Compound, Space group, System, Functional, Result
β-GaAlO3, C2/m, -1.5% uniaxial strain along [010], PBE, longest Ga–X distance (X = first-shell neighbor) 2.082 Å; mean transverse normal strain 0.416 %
YGa2N3, Cm, at 7.5 GPa, PBEsol, longest Ga–X distance (X = first-shell neighbor) 2.047 Å; ΔV/V0 -4.955 %
BaCaGa4O8, Imm2, -, PBEsol, longest Ga–X distance (X = first-shell neighbor) 1.852 Å
Ga2Al2PSb3, Pm, +0.75% biaxial strain in the (001) plane, PBEsol, longest Ga–X distance (X = first-shell neighbor) 2.703 Å; ε⊥ (normal to the (001) plane) -0.473 %